Compound  Symmetry  Functional  Result  experiment
Ga4Hg2GeSiP8(011) slab  #6  DFT-r2SCAN  γ_surf 0.59 J/m^2  -
Sc7O2N5  #2  DFT-r2SCAN  absolute reflectance anisotropy between polarizations at 633 nm 8 points; ⟨ε_2^inter⟩ (λ = 800–2500 nm) 2.8; mean absorption cross section per unit volume of a small sphere in water at wavelengths from 700 to 1350 nm 40.5 μm² per μm³; mean absorption cross section per unit volume of a small sphere in water at wavelengths from 400 to 700 nm 5.8 μm² per μm³  -
ReTe2(001) slab  #2  r2SCAN+rVV10  γ_surf 0.17 J/m^2  -
PbGeO4  #88  DFT-HSE06  calculated band gap 1.16 eV  -
Rh2O3  Pbca  DFT-r2SCAN  ΔE_f -0.91 eV atom⁻¹  Rh2O3 (phase not stated): formation enthalpy -383 kJ/mol (298 K)
ordered Sr0.5Ca1.5Cd  #191  r2SCAN, from the optical spectrum  ω_p,intra 3.30 eV  -
BeCN2  #122  r2SCANh  calculated band gap 5.70 eV  -
InScTeSe  #160  DFT-r2SCAN  ΔE_f -1.16 eV atom⁻¹  -
RhP2  #61  DFT-HSE06  calculated band gap 1.03 eV  RhP2 (P21/c): optical gap 1.0 eV (300 K, direct, approximate)
CsIn2Sb2  P-3m1  r2SCAN+rVV10  ΔE_f -0.37 eV atom⁻¹  -
Cu4B9Se9  #2  DFT-r2SCAN  D_calc 4.10 g cm⁻³; energy of cohesion 4.48 eV atom⁻¹  -
ScYTe3Se  #2  DFT-r2SCAN  ΔE_f -1.38 eV atom⁻¹  -